First-principles data

Cu substituting for Ni in NiAl7 (Fm-3m) (1 in 4) was studied in DFT (r2SCAN), where its substitution energy equals 0.57 eV.
A substitutional As impurity at the Te site (site 1 of 3) in monoclinic Hg6SeTe5 (P2, No. 3) (1 in every 10 substituted) was studied in DFT (PBEsol), where its substitution energy equals 0.83 eV.
Within hybrid DFT (HSE06), Ga substituting for Sn in Au3SnSb2 (I4/mmm) (1 in 5) (remark: doubtful: it includes the strain energy of another functional's geometry) is found to have a substitution energy of 0.08 eV.
Ni substituting for Ir in IrAg2CuAl4 (P3m1) (1 in 4) was studied in DFT (PBEsol), where its substitution energy equals 0.56 eV.
A substitutional Fe impurity at the Ga site in rock-salt gallium(II) telluride (Fm-3m, No. 225) (1 in every 27 substituted) was studied in hybrid DFT (HSE06) (remark: doubtful), where its substitution energy equals 0.69 eV.
Within r2SCAN+SOC, Hf substituting for Zr (site 1 of 3) in Zr5P2Se4 (C2/m) (1 in 15) (remark: doubtful: it includes the strain energy of another functional's geometry) is found to have a substitution energy of 0.60 eV.
A substitutional Al impurity at the Sn site in beta-WSnO4 (1 in every 4 substituted) was studied in rSCAN (remark: doubtful: it includes the strain energy of another functional's geometry), where its substitution energy equals -0.81 eV.
Within DFT (LDA), a substitutional Cl impurity at the Se site in tetragonal LiCu2TaSe4 (P-42m, No. 111) (1 in every 16 substituted) (remark: doubtful: it includes the strain energy of another functional's geometry) is found to have a substitution energy of 0.69 eV.
A substitutional Zn impurity at the Fe site in monoclinic MnFePt2Ni4 (C2/m, No. 12) (1 in every 4 substituted) was studied in DFT (PBEsol) (remark: doubtful: it relaxed to a cell whose proportions differ from the given one's by over 8%), where its substitution energy equals -0.84 eV.
Mg substituting for Ca in CaCu3Se3 (R-3) (1 in 4) was studied in r2SCAN+rVV10 (remark: doubtful: it includes the strain energy of another functional's geometry), where its substitution energy equals 1.97 eV.
A substitutional Cu impurity at the Zn site in monoclinic Au3Ag2Zn2 (C2/m, No. 12) (1 in every 8 substituted) was studied in hybrid DFT (HSE06) (remark: doubtful: it includes the strain energy of another functional's geometry), where its substitution energy equals 0.40 eV.
Within r2SCAN+SOC, a substitutional Hf impurity at the Mo site in tetragonal TaMoN (P4/nmm, No. 129) (1 in every 8 substituted) is found to have a substitution energy of 0.49 eV.
A substitutional Au impurity at the Pd site in trigonal Zr3PtPd2Al3 (P31m, No. 157) (1 in every 6 substituted) was studied in hybrid DFT (HSE06), where its substitution energy equals 0.54 eV.
Within r2SCAN+D4, a substitutional In impurity at the Si site in tetragonal silicon disulfide (I-42d, No. 122) (1 in every 16 substituted) is found to have a substitution energy of 1.89 eV.
Within hybrid DFT (HSE06), a substitutional Bi impurity at the As site (8-fold site) in monoclinic niobium diarsenide (C2/m, No. 12) (1 in every 24 substituted) (remark: doubtful: it includes the strain energy of another functional's geometry) is found to have a substitution energy of 1.62 eV.
Within DFT (r2SCAN), a substitutional Au impurity at the Pt site (site 1 of 4) in tetragonal Ti2Pt9Ge (P4/mmm, No. 123) (1 in every 18 substituted) is found to have a substitution energy of 0.91 eV.